DFT results

PET-OMAD-S (machine-learned potential) run on orthorhombic Al3CuRu2 (Pmma) finished: lowest optical phonon frequency at Γ (imaginary shown as negative) = 45.25 cm^-1